First-principles data

r²SCAN+rVV10 predicts that the (100) surface of Rb2NiCl5 (I4mm) (7.0 Å film) has a magnetization M of 0.12 Bohr magnetons per atom. hybrid DFT (HSE06) gives the S_Se defect (next to 4 Zn) in CdZn2Se2Te (#8) (1 of 12 replaced) (remark: doubtful: it includes the strain energy of another functional's geometry) a substitutional energy of 0.02 eV. r²SCAN+D3(BJ) predicts that the C_N defect (next to 4 Sc and 2 Y) in Y2Sc3InN6 (#10) (1 of 12 replaced) has a substitutional energy of 4.12 eV. rev-vdW-DF2 gives the (001) surface of Au2CuSn4 (C2/m) (11.7 Å film) (remark: doubtful: it includes the strain energy of another functional's geometry) a surface formation energy of 0.62 J m-2. SevenNet-l3i5+D3(BJ) (machine-learned potential) predicts that the As_In^{×} defect (site 2 of 3) in In3Al3PAs5 (#1) (36-atom host supercell, chemical potentials taken from the elemental phases) has a ΔEf of 1.23 eV. DFT (PBEsol) gives Fe6CoSi (#123) (remark: doubtful: the average over energy may be far from the value at the Fermi level itself, and can even change the other way) an electronic density of states near the Fermi level (within about 0.4 eV) of 0.875 states/eV per atom and a spin polarization near the Fermi level of -8.38 %. revTPSS predicts that the (100) face of IrSiTe (#14) (17.3 Å thin film) has an ionization potential of 5.10 eV. vdW-DF-C09 gives the (110) surface of FePd3Cu (Cmcm) (7.6 Å film) a calculated VBM–CBM gap of 0.00 eV. DFT (PBEsol) predicts that a neutral Hg vacancy (site 2 of 2) in Hg3Zn5Te8 (Cm) (32-atom cell, from the pure elements) has a ΔEf of 1.44 eV. mBEEF gives the W_Sc defect in ScZrTe (#129) (1 of 8 replaced) (remark: doubtful: it includes the strain energy of another functional's geometry) a substitutional energy of 3.89 eV. PET-OMat-S (machine-learned potential) gives CuMnGaSeS2 (#1) (remark: not the ground state) a shear sound speed (polycrystalline) of 2.349 km s⁻¹ and a Debye temperature (elastic) of 284.4 K. DFT (r2SCAN) gives Zr6NbMoC8 (#12) a cell length a of 5.672 Å, a cell length b of 3.275 Å and a unit cell dimension c of 21.48 Å. DFT (PBEsol) gives Pd7BiTe2 (#139) a cell volume per atom of 18.4 Å³/atom. hybrid DFT (HSE06) predicts that a (010) film of Au4CuGa (about 11 Å thick ({001} on the underlying tetragonal axes), with Pt for the outermost Au) (remark: doubtful) has an electron work function of 5.54 eV. r²SCAN+rVV10 predicts that the Br_S defect (site 3 of 3) in In2Sb2S3Te3 (#160) (1 of 12 replaced) has a calculated width of the largest electronic gap close to EF of 0.406 eV and a calculated gap between the highest occupied and lowest unoccupied levels of 0.000 eV. DFT (r2SCAN) gives the Fe_Co defect in Co4B6O13 (#217) (1 of 8 replaced) (remark: not the ground state) a net μ_spin per cell of 25 μ_B and a largest on-site spin moment of 3.493 μ_B. DFT (r2SCAN) gives the Y_Cd defect in CdSe (#225) (1 of 16 replaced) (remark: doubtful: it includes the strain energy of another functional's geometry) a substitutional energy of -3.89 eV. r²SCAN+SOC gives the (001) surface of CrPd4 (I4/m) (3.9 Å film) (remark: not the ground state) a surface formation energy of 1.72 J m-2. rVV10 predicts that the Cl_S defect in 2H-NbS2 (1 of 16 replaced) has a substitutional energy of -0.80 eV. DFT (r2SCAN) gives the Al_Zn defect in SrLa3Zn2 (#123) (1 of 8 replaced) an electronic density of states near the Fermi level (within about 0.4 eV) of 1.059 states/eV per atom. PET-OMat-S+D3(BJ) (machine-learned potential) gives the (100) surface of KNa2VO4 (I-42m) (14.3 Å film) a surface formation energy of 0.70 J m-2. r²SCAN+D3(BJ)-ATM predicts that Ba substituting for Cs in Cs2ThCl6 (Fm-3m) (1 in 8) has a substitutional energy of 1.15 eV. PET-OMat-S (machine-learned potential) predicts that the (100) face of LaPt2Ge (#63) (10.2 Å thin film) has a surface formation energy of 0.96 J m-2. DFT (r2SCAN) gives the N_i^{×} defect in InGa6AlN8 (#216) (simulation box of 32 atoms) a calculated width of the largest electronic gap close to EF of 0.840 eV and a calculated gap between the highest occupied and lowest unoccupied levels of 0.840 eV.